Computed values

PdNiGeSi in Pmn21 / SevenNet-0 (machine-learned potential) (remark: doubtful: it relaxed to a cell whose proportions differ from the given one's by over 8%) / frequency of the lowest Γ-point optical mode (negative values denote imaginary frequencies): 72.07 1/cm
CoCu in P63/mmc / GGA-PBEsol / frequency of the lowest Γ-point optical mode (negative values denote imaginary frequencies): 88.78 1/cm
WMoS2Te2 in Cm / PET-OMat-S+D3(BJ) (machine-learned potential) / frequency of the lowest Γ-point optical mode (negative values denote imaginary frequencies): 109.7 1/cm
Hg2Zn3S4Se in Imm2 / Stillinger-Weber (force field) / frequency of the lowest Γ-point optical mode (negative values denote imaginary frequencies): 36.54 1/cm
intermetallic BaCa5 in C2/m / GGA-PBE / frequency of the lowest Γ-point optical mode (negative values denote imaginary frequencies): 52.97 1/cm
Hf2VCN2 in Imm2 / PET-OMat-S (machine-learned potential) (remark: not the ground state) / frequency of the lowest Γ-point optical mode (negative values denote imaginary frequencies): 132.9 1/cm
Zn2PBr in P3m1 / PET-MAD-S 1.6+D3(BJ) (machine-learned potential) / frequency of the lowest Γ-point optical mode (negative values denote imaginary frequencies): 53.95 1/cm
iron cobalt boride (FeCoB2) in Pmn21 / MACE-MPA-0 (machine-learned potential) / frequency of the lowest Γ-point optical mode (negative values denote imaginary frequencies): 183.9 1/cm